Simulation summary

r²SCAN run on MoSi2 [#139], (001) cleavage through a layer of interstitial C, C11b structure, 2.44 C per nm² or 1 per 4 primitive cells of the plane, charge-neutral cell, cleaved between atomic planes 1.33 Å apart, Si-terminated on both sides (remark: not checked against measurements) finished: rigid ΔW_sep per C atom (doped minus pure crystal) = -2.93 eV, ideal cleavage strength (rigid separation) = 30.4 GPa, peak traction change Δσ_max/σ_max,0 relative to the pure crystal = -14.0 %